crystal  functional  shortest nearest-neighbor distance across the interface [Å]  interface dipole Δ [eV]
aluminum(100)/bismuth orthosilicate (110), fit 2  r2SCAN+rVV10  1.72  -0.272
cesium(110)/lanthanum hafnate (110)  r2SCAN+rVV10  2.84  0.375